DFT results

sodium interstitial in amorphous La$_2$Si$_2$O$_7$, charge +1, Fermi level at mid-gap, mean over cells' lowest sites by DD-PBE0 on r2SCAN geometries (remark: not checked against measurements; a learned potential made the glass) -> solution energy relative to an isolated Na atom -3.00 eV
additional lithium atom in an amorphous SiOCN matrix containing 11% hydrogen, charge +1, Fermi level at mid-gap, mean over cells' lowest sites by PBEsol on r2SCAN geometries (remark: not checked against measurements; the glass is a bond-switching model) -> E$_{sol}$ (ref. bulk Li) -1.29 eV, solution energy relative to an isolated Li atom -2.97 eV
CuAl$_2$ [I4/mcm, #140], Ag atom occupying an Al lattice site by RPBE on r2SCAN geometries (remark: not checked against measurements) -> heat of solution of silver (references: bulk Ag and bulk Al) 0.60 eV
aluminum interstitial in amorphous MgAl$_2$O$_4$, charge 0, mean over cells' lowest sites by r²SCAN (remark: not checked against measurements; a learned potential made the glass; an electronic state is unsure) -> E$_{sol}$ (ref. bulk Al) 2.77 eV, solution energy relative to an isolated Al atom -0.82 eV
TiAlN2 [I41/amd], interstitial F, most stable site, F takes a site of N and pushes that atom out, F next to 2 Al and 3 Ti and 1 N, host N displaced off the lattice sites, F taken from HF with release of H2 by RPBE on rescaled r2SCAN geometries (remark: not checked against measurements) -> solution energy without ZPE correction 4.65 eV, dissolution energy with r2SCAN zero-point correction 4.60 eV
lanthanum interstitial in amorphous TiO$_2$, charge +3, Fermi level at mid-gap, mean over cells' lowest sites by r2SCAN+rVV10 on r2SCAN geometries (remark: not checked against measurements; a learned potential made the glass) -> E$_{sol}$ (ref. bulk La) -9.59 eV, solution energy relative to an isolated La atom -13.80 eV
Ta$_2$C [P$\bar{3}$m1, #164], interstitial Ru by r²SCAN (remark: not checked against measurements; a lower, disordered structure isn't counted) -> dissolution energy of Ru, referenced to bulk Ru 6.64 eV
amorphous C$_{96}$H$_{54}$ (a-C:H, [H] = 36 at.%), one H2O molecule, at one cell's lowest site, centred 2.38 Å from the nearest atom of the undisturbed glass, closest contact H to H 2.19 Å by r2SCAN+rVV10 (remark: not checked against measurements; the glass is a bond-switching model; for the intact gas, which may also react with the glass) -> energy of solution from the gas phase (negative if energetically favourable) -0.58 eV, zero-point energy correction to the solution energy 0.07 eV